formula  case  theory  result
[WO(C2H4NO2)(OH)2(H2O)](aq)  distorted octahedral, doublet, ligand bound by 1 amine N and 1 carboxyl O; ligand, in any protonation state: glycinate  ωB97M-V/SMD//B3LYP-D4 with no outer waters  HOMO eigenvalue -7.923 eV; lowest unoccupied molecular orbital (LUMO) energy (state may be diffuse) 0.530 eV; continuum solvation energy -216.6 kJ mol⁻¹; dipole moment 16.69 D
aqueous-phase [WO2(H3SiO4)2(OH)]−  distorted trigonal bipyramidal, singlet, ligand bound by 2 O, protonated at O ×6; ligand, in any protonation state: silicate  ωB97M-V/SMD//B3LYP-D4 with no outer waters  HOMO eigenvalue -10.717 eV; lowest unoccupied molecular orbital (LUMO) energy (state may be diffuse) 0.532 eV; continuum solvation energy -317.5 kJ mol⁻¹; dipole moment relative to the centre of mass 10.63 D
[CuF(H2O)5]2+ cation in aqueous media  triplet state, octahedral geometry  ωB97M-V/SMD//B3LYP-D4 with no outer waters  HOMO eigenvalue -12.672 eV; lowest unoccupied molecular orbital (LUMO) energy (state may be diffuse) -3.811 eV; continuum solvation energy -1018.0 kJ mol⁻¹; dipole moment relative to the centre of mass 10.07 D
aqueous-phase [Zn(CH2N5)2(OH)(H2O)]−  distorted tetrahedral, singlet, ligand bound by 2 ring N; ligand, in any protonation state: 5-aminotetrazolate  ωB97M-V/SMD//B3LYP-D4 with no outer waters  HOMO eigenvalue -8.699 eV; lowest unoccupied molecular orbital (LUMO) energy (state may be diffuse) 0.689 eV; continuum solvation energy -273.0 kJ mol⁻¹; dipole moment relative to the centre of mass 9.16 D
[V(C2H5NO2)(OH)(H2O)4]2+ cation in aqueous media  octahedral, triplet, ligand bound by 1 carboxyl O, protonated at amine N; ligand, in any protonation state: glycinate  ωB97M-V/SMD//B3LYP-D4 with no outer waters  HOMO eigenvalue -9.703 eV; lowest unoccupied molecular orbital (LUMO) energy (state may be diffuse) -0.118 eV; continuum solvation energy -891.1 kJ mol⁻¹; dipole moment relative to the centre of mass 15.86 D
[Bi(H3SiO4)2(H2O)3]⁺ cation in water  roughly square pyramidal, singlet, ligand bound by 2 O, protonated at O ×6; ligand, in any protonation state: silicate  ωB97M-V/SMD//B3LYP-D4 with no outer waters  HOMO eigenvalue -11.013 eV; lowest unoccupied molecular orbital (LUMO) energy (state may be diffuse) 0.491 eV; continuum solvation energy -392.0 kJ mol⁻¹; dipole moment relative to the centre of mass 11.99 D
[Ti(C5H7O2)2(H2O)2]2+ cation in aqueous media  octahedral, singlet, ligand bound by 4 carbonyl O; ligand, in any protonation state: acetylacetonate  ωB97M-V/SMD//B3LYP-D4 with no outer waters  HOMO eigenvalue -9.906 eV; lowest unoccupied molecular orbital (LUMO) energy (state may be diffuse) -1.714 eV; continuum solvation energy -730.8 kJ mol⁻¹; dipole moment relative to the centre of mass 8.36 D
aqueous-phase [TaO(C6H5O3)(OH)3]−  distorted octahedral, singlet, ligand bound by 1 carbonyl O and 1 phenolic O; ligand, in any protonation state: maltolate  ωB97M-V/SMD//B3LYP-D4 with no outer waters  HOMO eigenvalue -8.459 eV; lowest unoccupied molecular orbital (LUMO) energy (state may be diffuse) 0.525 eV; continuum solvation energy -348.3 kJ mol⁻¹; dipole moment relative to the centre of mass 18.68 D